Computed values

When Fe$_2$Mo$_2$O$_7$(SeO$_3$)$_2$·H$_2$O (C2/c, No. 15) is calculated with r²SCAN+U, the net spin moment is 0.0 μB per atom.
We ran r²SCAN+U on NaTl2WF6 (C2/m) and found that its electric field gradient V$_{zz}$ at W is -0.64 ×10²¹ V/m² and its tungsten electric field gradient (EFG) asymmetry parameter is 0.99.